Calculated properties

[r²SCAN+D4] ZrSiTe (space group P4/nmm, #129): mass density = 6.05 g cm⁻³, E_hull (compound itself excluded from the hull) = -41 meV/atom, D(E_F) = 0.22 per eV per atom; vs expt.: density 6.309 g/cm³ (tetragonal, X-ray density from lattice parameters)
[DFT (r2SCAN)] IrPt2B2 (space group P6_3/mmc, #194): mass density = 16.67 g cm⁻³, E_hull (compound itself excluded from the hull) = 59 meV/atom, cohesive energy = 6.39 eV per atom, D(E_F) = 0.38 per eV per atom
[DFT (r2SCAN)] Pd9P (space group Cm, #8): mass density = 10.64 g cm⁻³, E_hull (compound itself excluded from the hull) = 45 meV/atom, cohesive energy = 4.22 eV per atom, D(E_F) = 0.65 per eV per atom
[DFT (PBE)] Rh6PbP4 (space group P-6m2, #187): mass density = 9.81 g cm⁻³, E_hull (compound itself excluded from the hull) = 101 meV/atom, cohesive energy = 5.24 eV per atom, D(E_F) = 0.58 per eV per atom
[r²SCAN+rVV10] NaGaSiTe4 (space group I-4, #82): mass density = 4.55 g cm⁻³, cohesive energy = 3.14 eV per atom
[r²SCAN+rVV10] tetragonal Na3SbS4 (space group P-421c): mass density = 2.92 g cm⁻³, E_hull (compound itself excluded from the hull) = -20 meV/atom, cohesive energy = 3.26 eV per atom
[DFT (r2SCAN)] In2BP3O12 (space group P6_3/m, #176): mass density = 3.84 g cm⁻³, E_hull (compound itself excluded from the hull) = 11 meV/atom, cohesive energy = 5.39 eV per atom; vs expt.: In2BP3O12 (hexagonal): density 3.901 g/cm³ (calculated from X-ray cell)
[DFT (r2SCAN)] BaZrGe3O9 (space group P-6c2): mass density = 4.47 g cm⁻³, E_hull (compound itself excluded from the hull) = 12 meV/atom, cohesive energy = 5.69 eV per atom
[DFT (r2SCAN)] Na9Li19Si7O28 (space group P1, #1): mass density = 2.51 g cm⁻³, E_hull (compound itself excluded from the hull) = 38 meV/atom, cohesive energy = 4.86 eV per atom
[r²SCAN+rVV10] Pb2SeCl2 (space group P-3m1, #164): mass density = 6.38 g cm⁻³, E_hull (compound itself excluded from the hull) = 62 meV/atom, cohesive energy = 3.39 eV per atom
[DFT (r2SCAN)] cubic perovskite CsSnF3: mass density = 4.83 g cm⁻³, E_hull (compound itself excluded from the hull) = 136 meV/atom, cohesive energy = 3.89 eV per atom
[DFT (r2SCAN)] Ca3AcCu3Si3 (space group P21/m): mass density = 4.55 g cm⁻³, E_hull (compound itself excluded from the hull) = 18 meV/atom, cohesive energy = 4.01 eV per atom, D(E_F) = 0.36 per eV per atom
[DFT (r2SCAN)] HeLa2B12 (space group I4/mmm, #139), no spin: mass density = 4.62 g cm⁻³, cohesive energy = 5.91 eV per atom, D(E_F) = 0.106 per eV per atom
[DFT (PBEsol)] Ba4Pd11Cd2H2 (space group C2/m, #12): mass density = 8.91 g cm⁻³, D(E_F) = 0.24 per eV per atom
[DFT (r2SCAN)] Ti4Sn3C2 (space group P-6m2, #187): mass density = 6.56 g cm⁻³, E_hull (compound itself excluded from the hull) = 45 meV/atom, cohesive energy = 5.53 eV per atom, D(E_F) = 0.35 per eV per atom
[r²SCAN+rVV10] Cu3I2Cl (space group Pnma, #62): mass density = 5.67 g cm⁻³, cohesive energy = 3.06 eV per atom
[DFT (PBE)] Cs4Pt8Cd3Zn (space group P2/m): mass density = 8.43 g cm⁻³, cohesive energy = 3.39 eV per atom, D(E_F) = 0.55 per eV per atom
[DFT (r2SCAN)] CuGaCl4 (space group P222, #16): mass density = 1.98 g cm⁻³, E_hull (compound itself excluded from the hull) = 23 meV/atom, cohesive energy = 3.08 eV per atom
[DFT (r2SCAN)] Na5(N3)Cl4 (space group C2/m, #12): mass density = 2.09 g cm⁻³, E_hull (compound itself excluded from the hull) = 8 meV/atom, cohesive energy = 3.51 eV per atom
[DFT (r2SCAN)] HfNi6Sb (space group Fm-3m, #225): mass density = 10.80 g cm⁻³, E_hull (compound itself excluded from the hull) = 77 meV/atom, cohesive energy = 4.84 eV per atom, D(E_F) = 0.62 per eV per atom
[DFT (PBE)] CaBe2Ge2-type LaNi2As2: mass density = 7.80 g cm⁻³, E_hull (compound itself excluded from the hull) = -58 meV/atom, cohesive energy = 4.81 eV per atom, D(E_F) = 0.41 per eV per atom
[r²SCAN+rVV10] KLaAsCl (space group P4/mmm): mass density = 4.05 g cm⁻³, E_hull (compound itself excluded from the hull) = 201 meV/atom, cohesive energy = 4.24 eV per atom
[DFT (r2SCAN)] LaGaSi (space group I4_1md, #109): mass density = 5.84 g cm⁻³, E_hull (compound itself excluded from the hull) = -12 meV/atom, cohesive energy = 4.62 eV per atom, D(E_F) = 0.28 per eV per atom
[r²SCAN+rVV10] SrSn3S4 (space group R3m, #160): mass density = 4.49 g cm⁻³, cohesive energy = 4.06 eV per atom
[BEEF-vdW] SrPrAl4 (space group F-43m, #216): mass density = 4.14 g cm⁻³, D(E_F) = 0.50 per eV per atom
[DFT (r2SCAN)] LiAc2TaO6 (space group R-3, #148): mass density = 9.22 g cm⁻³, E_hull (compound itself excluded from the hull) = -23 meV/atom, cohesive energy = 6.75 eV per atom
[DFT (r2SCAN)] Ni2CuSb (space group Fm-3m): mass density = 9.67 g cm⁻³, E_hull (compound itself excluded from the hull) = 67 meV/atom, cohesive energy = 4.00 eV per atom, D(E_F) = 0.47 per eV per atom
[DFT (r2SCAN)] ScBeAlC2 (space group P3m1, #156): mass density = 3.37 g cm⁻³, E_hull (compound itself excluded from the hull) = -39 meV/atom, cohesive energy = 5.87 eV per atom
[DFT (r2SCAN)] Na2TiF6 (space group P-31m, #162): mass density = 3.01 g cm⁻³, E_hull (compound itself excluded from the hull) = 12 meV/atom, cohesive energy = 4.80 eV per atom; vs expt.: Na2TiF6 (hexagonal, P-3m1): density 2.78 g/cm³
[DFT (r2SCAN)] Tl2AlF5 (space group P4/mmm, #123): mass density = 6.06 g cm⁻³, E_hull (compound itself excluded from the hull) = 12 meV/atom, cohesive energy = 4.44 eV per atom
[DFT (r2SCAN)] BaSr4O5 (space group I4/m, #87): mass density = 5.24 g cm⁻³, E_hull (compound itself excluded from the hull) = 20 meV/atom, cohesive energy = 5.25 eV per atom
[DFT (r2SCAN)] Lu5Ni2Sb (space group I4/mcm, #140): mass density = 10.34 g cm⁻³, cohesive energy = 4.75 eV per atom, D(E_F) = 0.75 per eV per atom